Formula  Case  Method  Remark  Result
amorphous oxide with a metal composition of In:Ga:Zn = 3:1:1  O atom (bonded to 1 In and 2 Ga at 1.85 to 2.12 Å), pristine structure from quench run 5  r2SCAN  such values missed their lab check; a learned potential made the glass  quadrupole coupling C_Q of ¹⁷O 4.60 MHz; field-gradient asymmetry η 0.67
amorphous oxide with a metal composition of In:Ga:Zn = 1:1:2  O atom (bonded to 2 Ga and 1 Zn; 2.93 Å from the defect) at an O vacancy holding one H (charge +1; as H on metal; the missing O was bonded to 1 In, 1 Ga and 2 Zn; nearest metals Ga at 1.8 Å, Zn at 2.2 Å, In at 2.5 Å, Zn at 2.9 Å and Ga at 3.2 Å)  LAK on r2SCAN geometries  such values missed their lab check; a learned potential made the glass  quadrupole coupling C_Q of ¹⁷O 4.82 MHz
indium zinc oxide (amorphous, 2 In per 1 Zn)  O atom (bonded to 3 In and 1 Zn; 3.17 Å from the defect) at interstitial H (charge +1; as a hydroxyl; nearest metals In at 2.6 Å, Zn at 2.6 Å, In at 2.7 Å, In at 2.7 Å and In at 3.0 Å)  LAK on r2SCAN geometries  such values missed their lab check; a learned potential made the glass; includes a lasting rearrangement of the glass  quadrupole coupling C_Q of ¹⁷O 2.26 MHz
amorphous oxide with a metal composition of In:Ga:Zn = 10:1:1  O atom (bonded to 1 In, 1 Ga and 1 Zn; to 2 In, 1 Ga and 1 Zn without the defect; 2.86 Å from the defect) at interstitial H (charge -1; as a hydroxyl; nearest metals Ga at 2.7 Å, Zn at 2.7 Å, In at 2.8 Å, In at 3.0 Å and In at 3.2 Å)  r2SCAN  such values missed their lab check; a learned potential made the glass; it may ionize in a larger cell; metals trap two of the electrons, and in HSE06 such forms are almost never as stable as charge +1; includes a lasting rearrangement of the glass  quadrupole coupling C_Q of ¹⁷O 4.68 MHz; field-gradient asymmetry η 0.32
gallium zinc oxide (amorphous, 5 Ga per 1 Zn)  O atom (bonded to 2 Ga and 1 Zn; 2.98 Å from the defect) at interstitial H (charge -1; as a hydroxyl; nearest metals Ga at 2.4 Å, Ga at 2.5 Å, Ga at 2.6 Å, Ga at 3.1 Å and Ga at 3.2 Å)  LAK on r2SCAN geometries  such values missed their lab check; a learned potential made the glass; metals trap two of the electrons; includes a lasting rearrangement of the glass  quadrupole coupling C_Q of ¹⁷O 4.52 MHz
indium gallium oxide (amorphous, 1 In per 1 Ga)  O atom (bonded to 3 In and 1 Ga; 3.16 Å from the defect) at an O vacancy (charge +2; the missing O was bonded to 2 In and 1 Ga; nearest metals In at 2.3 Å, In at 2.4 Å, Ga at 3.3 Å, In at 3.4 Å and In at 3.6 Å)  HSE06 on r2SCAN geometries  such values missed their lab check; a learned potential made the glass  quadrupole coupling C_Q of ¹⁷O 1.40 MHz
amorphous In-Ga-Zn oxide (In:Ga:Zn = 1:3:6)  O atom (bonded to 1 In and 3 Zn; 3.50 Å from the defect) at an O vacancy (charge +2; the missing O was bonded to 1 Ga and 3 Zn; nearest metals Zn at 2.0 Å, Zn at 2.1 Å, Zn at 2.1 Å, Ga at 2.5 Å and Zn at 3.2 Å)  HSE06 on r2SCAN geometries  such values missed their lab check; a learned potential made the glass  quadrupole coupling C_Q of ¹⁷O 1.70 MHz
amorphous oxide with a metal composition of In:Ga:Zn = 5:1:6  O atom (of a hydroxyl; neighbours Zn at 1.94 Å (which has 4 O), Zn at 1.95 Å (3 O); H at 0.976 Å; 0.98 Å from the defect) at interstitial H (charge -1; as a hydroxyl; nearest metals Zn at 2.5 Å, Zn at 2.6 Å, Ga at 2.6 Å, Zn at 2.7 Å and Zn at 3.0 Å)  HSE06 on r2SCAN geometries  such values missed their lab check; a learned potential made the glass; it may ionize in a larger cell; metals trap two of the electrons, and in HSE06 such forms are almost never as stable as charge +1; includes a lasting rearrangement of the glass  quadrupole coupling C_Q of ¹⁷O -5.66 MHz; field-gradient asymmetry η 0.71
non-crystalline InGaZnO₄  O atom (bonded to 2 In and 1 Ga; 2.97 Å from the defect) at an O vacancy holding one H (charge -1; as H on metal; the missing O was bonded to 1 In and 2 Ga; nearest metals Ga at 1.7 Å, Ga at 1.8 Å, In at 2.4 Å, Zn at 2.8 Å and Zn at 3.2 Å)  LAK on r2SCAN geometries  such values missed their lab check; a learned potential made the glass; metals trap two of the electrons, and in HSE06 such forms are almost never as stable as charge +1  quadrupole coupling C_Q of ¹⁷O 3.97 MHz
amorphous In-Ga oxide (In:Ga = 1:2)  O atom (bonded to 1 In and 2 Ga; 3.85 Å from the defect) at an O vacancy (charge +2; the missing O was bonded to 1 In and 2 Ga; nearest metals Ga at 1.7 Å, Ga at 2.0 Å, In at 2.5 Å, Ga at 3.0 Å and Ga at 3.0 Å)  HSE06 on r2SCAN geometries  such values missed their lab check; a learned potential made the glass  quadrupole coupling C_Q of ¹⁷O 5.63 MHz
amorphous oxide with a metal composition of In:Ga:Zn = 2:3:1  O atom (bonded to 4 In; 2.95 Å from the defect) at an O vacancy holding two H (charge +2; as one H on metal and a hydroxyl; the missing O was bonded to 1 In and 2 Ga; nearest metals Ga at 1.9 Å, In at 1.9 Å, Ga at 3.1 Å, Ga at 3.2 Å and Ga at 3.6 Å)  r2SCAN  such values missed their lab check; a learned potential made the glass; includes a lasting rearrangement of the glass  quadrupole coupling C_Q of ¹⁷O 1.82 MHz; field-gradient asymmetry η 0.49
amorphous In-Zn oxide (In:Zn = 1:2)  O atom (bonded to 2 In and 2 Zn; 3.08 Å from the defect) at interstitial H (charge -1; as H on metal; nearest metals Zn at 1.6 Å, In at 2.2 Å, Zn at 2.4 Å, Zn at 3.1 Å and In at 3.3 Å)  r2SCAN  such values missed their lab check; a learned potential made the glass; usually not the lowest form at this charge  quadrupole coupling C_Q of ¹⁷O 0.95 MHz; field-gradient asymmetry η 0.23
amorphous Ga-Zn oxide (Ga:Zn = 1:5)  O atom (bonded to 1 Ga and 3 Zn at 1.89 to 2.46 Å), defect-free, quenched sample 4  r2SCAN  such values missed their lab check; a learned potential made the glass  quadrupole coupling C_Q of ¹⁷O 4.00 MHz; field-gradient asymmetry η 0.43
non-crystalline In₂O₃  O atom (neighbours In at 2.08 Å (which has 5 O), In at 2.20 Å (6 O), In at 2.29 Å (5 O), In at 2.45 Å (6 O); 2.32 Å from the defect) at an O vacancy (charge +2; the missing O was bonded to 4 In; nearest metals In at 2.5 Å, In at 2.5 Å, In at 2.5 Å, In at 2.7 Å and In at 3.5 Å)  r2SCAN  such values missed their lab check; a learned potential made the glass  quadrupole coupling C_Q of ¹⁷O 3.95 MHz; field-gradient asymmetry η 0.28
gallium zinc oxide (amorphous, 2 Ga per 1 Zn)  O atom (bonded to 2 Ga and 1 Zn; 3.89 Å from the defect) at interstitial H (charge +1; as a hydroxyl; nearest metals Ga at 2.3 Å, Ga at 2.6 Å, Ga at 2.7 Å, Ga at 3.1 Å and Ga at 3.3 Å)  HSE06 on r2SCAN geometries  such values missed their lab check; a learned potential made the glass; includes a lasting rearrangement of the glass; the sign means little, as η is near 1  quadrupole coupling C_Q of ¹⁷O -5.05 MHz
non-crystalline Ga₂O₃  O atom (bonded to 3 Ga at 1.82 to 1.95 Å), pristine structure from quench run 7  HSE06 on r2SCAN geometries  such values missed their lab check; a learned potential made the glass  quadrupole coupling C_Q of ¹⁷O 6.47 MHz
amorphous oxide with a metal composition of In:Ga:Zn = 3:1:2  O atom (bonded to 2 In and 1 Zn; 2.70 Å from the defect) at an O vacancy (charge +2; the missing O was bonded to 1 In, 1 Ga and 1 Zn; nearest metals Zn at 1.8 Å, Ga at 2.0 Å, In at 2.6 Å, In at 3.3 Å and In at 3.4 Å)  HSE06 on r2SCAN geometries  such values missed their lab check; a learned potential made the glass; the structure isn't a minimum in HSE06  quadrupole coupling C_Q of ¹⁷O 5.51 MHz
amorphous In-Ga-Zn oxide (In:Ga:Zn = 4:1:1)  O atom (bonded to 3 In; to 4 In without the defect; 2.60 Å from the defect) at an O vacancy (charge +2; the missing O was bonded to 4 In; nearest metals In at 2.2 Å, In at 2.4 Å, In at 2.5 Å, In at 2.7 Å and In at 3.6 Å)  r2SCAN  such values missed their lab check; a learned potential made the glass  quadrupole coupling C_Q of ¹⁷O 3.45 MHz; field-gradient asymmetry η 0.36
amorphous oxide with a metal composition of In:Ga:Zn = 3:2:1  O atom (bonded to 3 In and 1 Zn; 3.19 Å from the defect) at an O vacancy (charge +2; the missing O was bonded to 4 In; nearest metals In at 2.3 Å, In at 2.5 Å, In at 2.6 Å, In at 2.9 Å and In at 3.2 Å)  LAK on r2SCAN geometries  such values missed their lab check; a learned potential made the glass; the sign means little, as η is near 1  quadrupole coupling C_Q of ¹⁷O -2.36 MHz
indium gallium oxide (amorphous, 3 In per 1 Ga)  O atom (bonded to 2 In and 1 Ga; 3.90 Å from the defect) at interstitial H (charge -1; as a hydroxyl; nearest metals In at 2.3 Å, In at 2.4 Å, In at 2.7 Å, In at 2.9 Å and In at 2.9 Å)  LAK on r2SCAN geometries  such values missed their lab check; a learned potential made the glass; metals trap two of the electrons, and in HSE06 such forms are almost never as stable as charge +1  quadrupole coupling C_Q of ¹⁷O 4.18 MHz
amorphous oxide with a metal composition of In:Ga:Zn = 1:4:1  O atom (bonded to 1 Ga and 2 Zn; 2.90 Å from the defect) at an O vacancy holding one H (charge +1; as H on metal; the missing O was bonded to 1 In and 2 Ga; nearest metals Ga at 1.8 Å, Ga at 1.9 Å, In at 2.4 Å, Ga at 3.2 Å and Ga at 3.5 Å)  r2SCAN  such values missed their lab check; a learned potential made the glass  quadrupole coupling C_Q of ¹⁷O 5.43 MHz; field-gradient asymmetry η 0.89
gallium zinc oxide (amorphous, 1 Ga per 2 Zn)  O atom (bonded to 2 Ga and 2 Zn at 1.86 to 2.17 Å), pristine structure from quench run 3  r2SCAN  such values missed their lab check; a learned potential made the glass  quadrupole coupling C_Q of ¹⁷O -3.00 MHz; field-gradient asymmetry η 0.84
amorphous oxide with a metal composition of In:Ga:Zn = 2:1:2  O atom (bonded to 4 In at 2.16 to 2.26 Å), pristine structure from quench run 5  HSE06 on r2SCAN geometries  such values missed their lab check; a learned potential made the glass; the sign means little, as η is near 1  quadrupole coupling C_Q of ¹⁷O -2.91 MHz
indium zinc oxide (amorphous, 5 In per 1 Zn)  O atom (bonded to 3 In; to 4 In without the defect; 3.30 Å from the defect) at an O vacancy (charge +2; the missing O was bonded to 2 In and 1 Zn; nearest metals Zn at 2.1 Å, In at 2.5 Å, In at 2.5 Å, Zn at 2.6 Å and In at 3.4 Å)  r2SCAN  such values missed their lab check; a learned potential made the glass  quadrupole coupling C_Q of ¹⁷O 5.75 MHz; field-gradient asymmetry η 0.36